DFT results

formula, space group, system, theory, remark, result
potassium gold phosphide K5AuP2, "R-3m, no. 166", "(11-20)-oriented surface, 11.1 Å thick layer", DFT-PBEsol, -, conduction band minimum below the vacuum level 2.04 eV
Ag4 O4 S1 Te1, "P213, no. 198", "Au dopant on an Ag site (6-fold site), 1-in-16 replacement", MS1, -, calculated largest eigenvalue gap in the neighborhood of the Fermi level 1.020 eV; calculated energy separation between the highest filled and lowest empty states 1.020 eV
SrPtAl3 intermetallic, "Fmm2, no. 42", -, r2SCAN+SOC, -, mean atomic volume 20.7 Å^3/atom
V6WMo intermetallic, "Amm2, no. 38", "Ta dopant on a Mo site, 1-in-4 replacement", PET-OMat-S (machine-learned potential), -, ΔE_sub 0.47 eV
copper indium aluminum sulfide Cu2InAlS4, "I-42m, no. 121", "(100)-oriented surface, 10.8 Å thick layer", WC, -, calculated Eg 0.75 eV
As3 Sb2 Te1 Y6, "P-1, no. 2", "neutral interstitial Te, 36-atom host supercell", DFT (LDA), -, DOS near EF (about ±0.4 eV) 0.238 states/eV per atom
calcium manganese bismuth oxide Ca2MnBiO6, "C2/m, no. 12", "(010)-oriented surface, 8.3 Å thick layer", DFT (LDA), not the ground state; doubtful: it includes the strain energy of another functional's geometry, surface energy per unit area 1.17 J/m^2
Ti2Pd2Ag intermetallic, "P4/mbm, no. 127", "(100)-oriented surface, 7.4 Å thick layer", r2SCAN+D3(BJ)-ATM, -, surface energy per unit area 2.21 J/m^2
Ag4Cu3Al intermetallic, "P3m1, no. 156", "Cd dopant on an Al site, 1-in-4 replacement", DFT-r2SCAN, -, DOS near EF (about ±0.4 eV) 0.275 states/eV per atom
NbPd8 intermetallic, -, "film, in (100) orientation,, slab thickness ca. 8 Å, Miller indices {110} in the underlying cubic lattice, Ni substitution at the outermost Pd positions", DFT-PBEsol, -, net magnetic moment μ 0.23 μ_B/atom
Ni7PdCu4Sn4, Pmmm, -, optB86b-vdW, doubtful: it includes the strain energy of another functional's geometry, heat of formation -0.14 eV atom⁻¹
barium lanthanum telluride BaLa2Te4, "Cmcm, no. 63", -, DFT-r2SCAN, -, calculated largest eigenvalue gap in the neighborhood of the Fermi level 1.161 eV; calculated energy separation between the highest filled and lowest empty states 1.161 eV